Calculated properties

Formula  Case  Method  Remark  Vacancy exchange barrier with a neighboring Ni vacancy [eV]
Ti atom occupying an Ni site in amorphous Ni55W45  unweighted average over sites  PBEsol on r²SCAN geometries  not checked against measurements; a learned potential made the glass; only 1 site gave a value; sites were chosen for an easy hop of the host's atom  0.01
W atom occupying an Ni site in amorphous Ni55W45  unweighted average over sites  PBEsol on r²SCAN geometries  not checked against measurements; a learned potential made the glass; only 1 site gave a value; sites were chosen for an easy hop of the host's atom  0.23